First-principles data

Compound & Space group & Case & Functional & Remark & Result \\
\hline
gaseous tetrakis(trifluorophosphine)platinum (Pt(PF3)4) & - & Pt atom (bonded to 4 P), isolated molecule & r2SCAN ΔSCF on r2SCAN+rVV10 geometries & its lab check passed, but lacked some of these elements; its calibration, in a metal, may not carry over; less sure for a transition metal in a compound & core-level Pt 4f7/2 binding energy (from the vacuum level, calibrated to one measured line) 80.66 eV \\
gaseous Ti(allyl)Cl3⁻ & - & doublet, anion of: (allyl)trichlorotitanium & ωB97X-D3(BJ) & - & Hirshfeld charge on the Ti atom 0.26 e; Hirshfeld charge on the allyl ligand -0.24 e; least positive Hirshfeld charge on one Cl atom -0.35 e; most positive Hirshfeld charge on one Cl atom -0.33 e; Hirshfeld spin population on the Ti atom 0.86; Hirshfeld spin population on the allyl ligand 0.06 \\
AlN (aluminum nitride) & P6$_3$mc & ordered substitutional alloy with Fe occupying 1/8 of the Al sites, wurtzite structure, neutral Al7FeN8 cell of symmetry P3m1, in tension along [0001], other stresses relaxed & r2SCAN meta-GGA & - & distance between the Al-N neighbours that the load stretches most (at 12.5% tensile strain) 2.123 Å; distance between the Al-N neighbours that the load stretches most (at 15% tensile strain) 2.232 Å; distance between the Al-N neighbours that the load stretches most (at 17.5% tensile strain) 2.374 Å \\
bond scission in SiH$_2$Cl* yielding SiHCl* + H* on Si-terminated TiSi(210) (axes chosen so that b < c < a) & - & - & optB88-vdW//rev-vdW-DF2 & the same calculation in rev-vdW-DF2 missed its lab check & activation barrier from the adsorbed reactant 0.38 eV \\
a-In-Ga-O (cation ratio In:Ga = 1:1) & - & O atom (bonded to 2 In and 1 Ga; 1.88 Å from the defect) at interstitial H (charge -1; as a hydroxyl; nearest metals Ga at 2.5 Å, In at 2.6 Å, Ga at 2.8 Å, In at 3.2 Å and In at 3.3 Å) & HSE06 on r2SCAN geometries & such values missed their lab check; a learned potential made the glass; metals trap two of the electrons, and in HSE06 such forms are almost never as stable as charge +1 & quadrupole coupling C_Q of ¹⁷O -5.00 MHz \\
non-crystalline In–Ga–Zn oxide with [In]:[Ga]:[Zn] = 1:1:2 & - & O atom (bonded to 3 In; 3.87 Å from the defect) at interstitial H (charge +1; as a hydroxyl; nearest metals Ga at 2.3 Å, Zn at 2.4 Å, Ga at 2.7 Å, Zn at 2.9 Å and Ga at 3.6 Å) & r2SCAN meta-GGA & not checked against measurements; a learned potential made the glass; without the cell's charged background, about 0.2 eV higher per unit of positive charge; with the core hole its sign may differ & initial-state O 1s binding-energy shift (relative to its element's mean in the defect-free film) -0.54 eV; initial-state O 1s binding-energy shift (relative to the same atom without the defect) 0.00 eV \\
the gas-phase reaction Al(N(CH3)2)F2 → AlHF2 + CH3NCH2 & - & - & PBE0-D3(BJ) & the same calculation in ωB97M-V missed its lab check on main-group barriers; the saddle lies below the separated products & activation enthalpy at 298 K (one step) 157.2 kJ/mol; activation entropy at 298 K and 1 bar (one step) 2 J/(mol K) \\
bare (111) face of copper & - & MoO2Br2 adsorbed, 0.88 nm² cell, gas at 10 Pa & transition-state theory on optB88-vdW//r2SCAN+rVV10 & not checked against measurements & log10 of the equilibrium fractional coverage by the intact molecule, ignoring reactions (250 °C) -3.0 \\
the reaction W(CH3)3(CH)* → W(CH3)2(CH)* + CH3* on W(110) & - & - & rev-vdW-DF2 & this method missed its lab check & activation barrier from the adsorbed reactant 0.18 eV \\
B2 PdBe & Pm-3m & r2SCAN structure & r2SCAN + SOC & the lattice has imaginary phonons at 295 K in one or more functionals & mean Fermi velocity 8.59 ×10⁵ m/s \\
Si (silicon) & - & C$_{\mathrm{Si}}$-Co$_{\mathrm{i}}$ pair, charge 0, spin 1/2, about C2v symmetry, nucleus: Co with 9 Si at 2.34 to 2.66 Å, part of the defect and with the most spin & PBEsol on HSE06 geometries & - & net spin on the atom (in its Voronoi cell) 0.705 electrons \\
InGaZnO$_4$ in a low-density amorphous state at 4.75 g/cm³ & - & O atom (bonded to 1 In, 1 Ga and 1 Zn at 1.83 to 2.08 Å), defect-free, quenched sample 1 & r2SCAN meta-GGA & such values missed their lab check; a learned potential made the glass & quadrupole coupling C_Q of ¹⁷O 4.44 MHz; field-gradient asymmetry η 0.49 \\
monoclinic (P21/c) ZrO2 with Co on 9.38% of the cation sites and compensating vacancies on 4.69% of the O sites & - & stress-free, one quasi-random Zr29Co3O61 cell & HSE06 on r2SCAN+rVV10 geometries & not checked against measurements & energy relative to the polar Pca21 phase -63.1 meV per formula unit \\
bare Mo(110) following fluorine adsorption, 10.7 × 10¹⁴ cm⁻² F added & - & 0.84 nm² cell & r2SCAN+rVV10 & from a provisional projection & mean ICOHP of the intact back bonds to Mo before the modification (surface Mo bonded to 1 F of the added atoms) -2.27 eV; mean ICOHP of the intact back bonds to Mo after the modification (surface Mo bonded to 1 F of the added atoms) -2.26 eV \\
an isolated pair of neutral Ca and Lu atoms & - & lowest electronic state found, head-on collision, by centre-of-mass energy & scalar-relativistic CCSD(T) & not checked against measurements; less sure, as one determinant describes the pair poorly & distance of closest approach (at 1 eV) 2.546 Å; distance of closest approach (at 3 eV) 2.161 Å \\
isolated neutral Be–C diatomic system & - & lowest electronic state found, relative to the separate atoms & scalar-relativistic r2SCAN & not checked against measurements & interaction energy (0.6 Å apart) 47.92 eV; interaction energy (0.7 Å apart) 31.29 eV; interaction energy (0.8 Å apart) 20.42 eV; interaction energy (0.9 Å apart) 12.83 eV; interaction energy (1 Å apart) 7.702 eV; interaction energy (1.1 Å apart) 3.533 eV \\
wurtzite GaN with Zn on 16.7% of the cation sites and Ge on 16.7% of the cation sites & - & stress-free, one quasi-random Ga32Zn8Ge8N48 cell, single domain & r2SCAN meta-GGA & the same calculation in r2SCAN+rVV10 missed its lab check & piezoelectric constant d33 2.3 pm/V; piezoelectric constant d31 -1.3 pm/V; piezoelectric constant d15 -2.9 pm/V; piezoelectric constant d33,f of a clamped film (along c) 1.71 pm/V \\
Si dangling bond (backed by two O and one Si) with Sb in place of the Si near the interface of SiO2 on Si(110) & - & 1.4 Å into the amorphous SiO2 from interface 1 & r2SCAN meta-GGA & one site in one model; shallow levels aren't counted & stable charge across the gap of Si 0.00 e \\
wurtzite GaN & P63mc & Sb on N's site, net spin 2 μB at charge +2 and 1 μB at charge +1 & r2SCAN meta-GGA & the spin is unsure; such barriers missed their lab check, and real ones can be far lower & Marcus capture barrier (electron capture at charge +2) 2.05 eV; classical capture barrier from the configuration-coordinate curves (hole capture at charge +1) 0.04 eV; Marcus capture barrier (hole capture at charge +1) 0.04 eV \\
cyclo[C(CH(CH$_3$)$_2$)CH(O)CHC(CH$_3$)CHCH](ads) → cyclo[C(CH(CH$_3$)$_2$)CH(O)CHC(CH$_2$)CHCH](ads) + H(ads) on Ru(0001) & - & - & harmonic transition-state theory on rev-vdW-DF2 & this method missed its lab check on barriers & log10 of the forward rate constant in s⁻¹ (200 °C) 12.1; log10 of the forward rate constant in s⁻¹ (300 °C) 12.3; log10 of the forward rate constant in s⁻¹ (400 °C) 12.4; log10 of the backward rate constant in s⁻¹ (300 °C, per site at unit coverages) 6.2 \\
(0001) face of low quartz (α-SiO$_2$), terminated by geminal silanols at 9.7 per nm² & - & Cl atom (bonded to Mo; one of 4 alike) of intact adsorbed MoOCl4, coverage 0.70 per nm² & r2SCAN+rVV10 & - & bond length Cl-Mo 2.32 Å; height above the adsorbate-free surface's top heavy atom 2.0 Å \\
5-layer stack of WS2 in AbA CaC AbA BcB CaC stacking & - & sites lettered from the bottom, anions in capitals & optB86b-vdW & not checked against measurements & valence band maximum relative to the vacuum above -5.418 eV; conduction band minimum relative to the vacuum above -4.330 eV \\
H interstitial near the Al$_2$O$_3$/GaN(0001) interface & - & 3.5 Å into the GaN from interface 2, the N face, (000-1), of GaN against Al2O3, bonded to 1 N at charge +1, bonded to 3 Ga at charge -1 & TASK & one site in one model; the H stays a proton, with its electrons on the stack's own atoms; its depth differs with its charge; the same calculation in HSE06 missed its lab check & effective correlation energy U (charge 0) -2.79 eV \\
ZnTe (zinc telluride) & - & Ti$_{\mathrm{i}}$ & r2SCAN+rVV10 & - & distance from the Ti atom to its nearest neighbour, Zn (charge +2) 2.79 Å; distance from the Ti atom to its nearest neighbour, Zn (charge +1) 2.76 Å \\